Computed values

When Sb (0001) on a ZrO2 (001) (baddeleyite structure) substrate is calculated with r2SCAN+rVV10 (remark: this method failed a lab check: a work of adhesion's change between two substrates), the separation work is 0.45 J/m² and the adhesion energy Wad (capped at twice the metal's surface energy) is 0.45 J/m².
We ran r2SCAN+rVV10 with HSE06 band edges on an As (0001) contact to InGaSb2 (100) [zincblende (110)] (remark: this method failed a lab check: a barrier's change between two metals on one substrate) and found that its barrier height ΦBn is -0.09 eV and its barrier height ΦBp is 0.21 eV.
We ran DFT (r2SCAN) on Hf3Ti deposited on a-ZrO2 (remark: a learned potential made the glass) and found that its work function Φ of the detached electrode is 3.592 eV and its unrelaxed work of adhesion is 4.533 J/m².
When a ScPd2Ga contact to CdZnTe2 (001) is calculated with r2SCAN with HSE06 band edges (remark: this method failed its lab check), the barrier height ΦBn is 0.50 eV and the barrier height ΦBp is 0.97 eV.
When a PdSn3 contact to 3C-SiC (110) is calculated with r2SCAN with HSE06 band edges (remark: this method failed its lab check), the barrier height ΦBn is 0.70 eV and the barrier height ΦBp is 1.52 eV.
When TiN (001) on a CdF2 (111) (fluorite type) substrate is calculated with r2SCAN+rVV10 (remark: this method failed a lab check: a work of adhesion's change between two substrates), the separation work is 1.25 J/m², the adhesion energy Wad (capped at twice the metal's surface energy) is 1.25 J/m² and the equilibrium contact angle is 107 degrees.
When an Al (110) contact to NdGaO3 (001) is calculated with r2SCAN+rVV10 with HSE06 band edges (remark: this method failed a lab check: a barrier's change between two metals on one substrate; 4f levels left out), the barrier height ΦBn is 2.03 eV and the barrier height ΦBp is 3.64 eV.
When a TiRe contact to Si (001) is calculated with r2SCAN with HSE06 band edges (remark: this method failed its lab check), the barrier height ΦBn is 0.22 eV and the barrier height ΦBp is 0.90 eV.
When P63/mmc RhTe(10-10) on P63/m Si3N4(10-10) is calculated with r2SCAN+rVV10 with HSE06 band edges (remark: this method failed a lab check: a barrier's change between two metals on one substrate), the barrier height ΦBn is 4.03 eV and the barrier height ΦBp is 1.76 eV.
We ran a dielectric-dependent hybrid + spin-orbit coupling on the KxNa1−xSbO3 (x = 0.5)/SrTiO3 heterojunction grown on SrTiO3(001) (remark: this method failed a lab check: barrier for electrons) and found that its conduction band offset (second layer relative to the first layer) is 1.877 eV.
We ran r2SCAN with HSE06 band edges on a FeB4 contact to SiGe (001) (remark: this method failed its lab check) and found that its barrier height ΦBn is 0.68 eV and its barrier height ΦBp is 0.35 eV.
We ran r2SCAN+rVV10 with HSE06 band edges on a Fe3O4 (100) contact to monoclinic Ga2O3 (100) (remark: this method failed a lab check: a barrier's change between two metals on one substrate) and found that its barrier height ΦBn is 0.08 eV and its barrier height ΦBp is 4.08 eV.